Computed values

GGA-PBE gives WMnSb₂ (space group P3̄m1, No. 164) (3 GPa) (remark: doubtful: the k-mesh, or the interpolation on it, may be too coarse) a density of states at the Fermi level of 0.836 states/eV per atom, a mean Fermi velocity of 2.897 10⁵ m/s and a spin polarisation near the Fermi level of -40.84 %.
GGA-PBEsol gives Gd2Au2GaP (space group P-6m2) (at 8 GPa) a density of states at the Fermi level of 0.566 states/eV per atom, a spin polarisation near the Fermi level of 17.83 % and a largest spin moment on one atom of 6.967 μB.